c-Si, As_i center, lowest-energy structure taken separately for each charge by HSE => ε(0/-1) − E_VBM at ΔV/V = -1.5% (hydrostatic) 0.767 eV, ε(0/-1) − E_VBM at ΔV/V = +1.5% (hydrostatic) 0.792 eV, charge transition level ε(0/-1) relative to the VBM at +2% biaxial strain in the (001) plane, most favorable defect orientation 0.624 eV, Fermi level above E_V at which the stable charge state changes between 0 and -1, for the lowest-energy defect orientation at -1% strain under uniaxial stress along [110] 0.705 eV, Fermi level above E_V at which the stable charge state changes between 0 and -1, for the lowest-energy defect orientation at +1% strain under uniaxial stress along [110] 0.757 eV